Calculated properties

NbSrSbS6 [P312]; MACE-MPA-0 (machine-learned potential); bulk modulus K: 41 GPa
ordered NaMnAs0.5P0.5 [P4mm]; MACE-MPA-0 (machine-learned potential) (remark: not the ground state); bulk modulus K: 33 GPa